DFT results

HSE06 predicts that a gallium-for-magnesium substitution in ordered Mg0.25Zn0.75Se (space group P-43m, #215) (an ordered alloy, with the pure elements as reservoirs) (remark: not checked against measurements) has a formation energy with the Fermi level at midgap of 1.19 eV, an equilibrium charge state for a mid-gap Fermi level of 1 e and a formation energy in the +1 charge state with the Fermi level at the valence band maximum of -0.13 eV.
rev-vdW-DF2 gives Al(CH3)3 adsorbed on Mo(321) precovered with 10.8 F per nm² (1.11 nm² cell) (remark: a pose with a barely broken bond is lower; an adsorbed state may be short-lived; it may split as it lands) a Bader net charge Q_ads of 0.09 e, an adsorption-induced work function change of 0.21 eV and a highest harmonic wavenumber of the adsorbate of 3006 1/cm.
r²SCAN+rVV10 on rescaled r²SCAN geometries predicts that one O atom captured by the Ta monovacancy in Ta5N6 (space group P6_3/mcm, #193) (the lowest of the inequivalent Ta sites, O next to 2 Ta and 4 N, including the vacancy's formation, O taken from O2 gas, removed Ta referred to the pure element) (remark: not checked against measurements; the real crystal is probably full of vacancies, unlike this ideal one; a site further from the vacancy may bind it more) has a solution energy E_sol excluding zero-point energy of 0.79 eV and a solution energy including r2SCAN zero-point energy of 0.85 eV.
ωB97M-V//ωB97X-D3(BJ) gives the gas-phase formation of Re(NH2NH)Cl4 and HCl from ReCl5 and N2H4 by protonolysis (remark: this method missed its lab check on activation energies; strong spin-orbit coupling is left out) a transition-state enthalpy relative to the separated reactants at 298 K for the triplet pathway of -51.3 kJ mol⁻¹.
LDA gives tetragonal (P42/nmc) Hf0.5Zr0.5O2 with Ag on 6.25% of the cation sites and compensating vacancies on 4.69% of the O sites (stress-free, one quasi-random Hf15Zr15Ag2O61 cell) (remark: the same calculation in r2SCAN+rVV10 missed its lab check; the tetragonal cell is distorted, and is tetragonal only on average) an energy above the polar orthorhombic phase (Pca2_1) of -22.3 meV per formula unit.
LAK on r²SCAN geometries gives an O atom (bonded to 4 Zn at 1.94 to 2.12 Å) in amorphous GaZnO_x (Ga/Zn = 1/5) (defect-free, quenched sample 7) (remark: such values missed their lab check; a learned potential made the glass) an oxygen-17 quadrupolar coupling C_Q of -2.27 MHz.
PBEsol predicts that the band of the O-H stretch of weakly hydrogen-bonded OH bonded to Ga and W (one mode per cell) at the reacting site before the step O-H* + O-WF5* → (O)2WF4* + HF (earlier: WF6 binds at O-H and loses F as HF) on amorphous InGaZnO4 surface with 6.9 OH groups per nm² (1.2 nm² cell) (remark: one small patch, and a learned potential made the glass) has a mean bond length ⟨r⟩ of the stretching bonds of 0.983 Å.
HSE06 predicts that a tellurium-for-antimony substitution in ordered AlSb0.5As0.5 (space group P-4m2, #115) (an ordered alloy) has a nearest-neighbour Te–Al distance, charge state +1 of 2.71 Å and a magnitude of the Te displacement from its lattice site for defect charge +1 of 0.00 Å.
HSE06 predicts that a complex of nitrogen in an interstitial position and a nitrogen-for-carbon substitution in 4H-carborundum (space group P6_3mc, #186) (on the hexagonal site of C, net spin 1 μB at charge +1 and 0 μB at charge 0, in a metastable form at charge +1) has a generalized coordinate change ΔQ, charge states +1/0 of 0.95 amu^½ Å and a largest shift in atomic position between the relaxed +1 and 0 charge states of 0.11 Å.
PBEsol on HSE06 geometries predicts that a complex of a zirconium-for-yttrium substitution and a silicon-for-yttrium substitution in C-type yttrium sesquioxide (charge +1, spin 1/2, on the Y site with 6 O at a mean 2.28 Å and the Y site with 6 O at a mean 2.28 Å, about C1 symmetry, nucleus: Zr with 6 O at 2.05 to 2.76 Å, part of the defect and with the most spin) (remark: hardly checked against measurements for such a metal; this charge is never the stable one; the orbital term is left out, and may be large; the isotropic part lacks core polarization) has an anisotropic component (A∥ − A_iso)/2 of the ⁹¹Zr hyperfine tensor of -12.5 MHz.
rev-vdW-DF2//r²SCAN+rVV10 gives the clean rutile GeO2(110) surface after O → 2 Cl exchange at 2.8 O sites per nm² (1.07 nm² cell) (remark: sensitive to the slab's thickness) a vacuum level offset between the modified and unmodified surfaces (modified minus unmodified), referenced to the bulk-like region of the slab of 0.00 eV.
r²SCAN+rVV10 predicts that the ligand transfer F* + SiHCl(CH3)2 → Cl* + SiHF(CH3)2, which hands Cl to a top Ga atom (originally bonded to 6 F) on GaF3 (01-12) facet at its site of sixfold coordination (2.01 nm² cell) (remark: not checked against measurements) has a ΔE_ads before reaction (negative if bound) of -1.22 eV, a reaction energy from the separated reactants to the separated products of -0.60 eV, a reaction energy before product desorption, relative to the separated reactants of -1.95 eV and a desorption energy of the volatile product of 1.35 eV.
r2SCAN predicts that the 18 Ga atoms in amorphous InGaO_x (In/Ga = 3/1) (defect-free, quenched sample 5) (remark: not checked against measurements; a learned potential made the glass) has a std dev of initial-state ΔBE(Ga 1s) over atomic sites of 0.25 eV, a lowest initial-state Ga 1s BE shift relative to the site average of -0.59 eV and an initial-state EB,max − ⟨EB⟩ for the Ga 1s level of these atoms of 0.28 eV.
PW6B95-D3(BJ)//ωB97X-D3(BJ) predicts that the gas-phase protolysis TaCp(CO)4 + HI → TaI(CO)4 + CpH (remark: the same calculation in ωB97M-V missed its lab check on transition metals' reaction enthalpies) has a heat of reaction ΔH at 298 K of 99.6 kJ mol⁻¹.
rev-vdW-DF2 gives the transition state of nitrogen in-diffusion at the (10-10) surface of ruthenium (the most weakly bound atom of an adsorbed layer of 4.3 N atoms/nm² (3 per cell), with the others left on the surface, between its most stable site up to 2.15 Å deep and that 2.15 to 4.3 Å deep) a max. host atom displacement (combined effect of all N in the cell) of 0.40 Å and an energy cost of the host-lattice distortion caused by all N atoms in the cell together of 2.06 eV.
RPBE//rev-vdW-DF2 predicts that SiI2OCH3(ads) → CH3O(ads) + SiI2(ads) on ZrSi2(021) (Si termination, axis order c < a < b) (remark: a lower path, on which other bonds change too, may exist) has an activation barrier relative to the adsorbed reactant of 1.03 eV.